Calculated properties

Task: estimate the HSE06 hybrid DFT result for the complex formed by a carbon-on-arsenic substitution and an arsenic monovacancy in zinc-blende GaAs (spin magnetic moments of 1 and 0 μB in charge states +1 and 0, respectively) (remark: one charge is never the lowest (negative U); one vibration describes it poorly; from an extrapolated curve; such barriers missed their lab check, and real ones can be far lower).
Answer: Marcus barrier height for hole trapping at the defect with charge 0 0.15 eV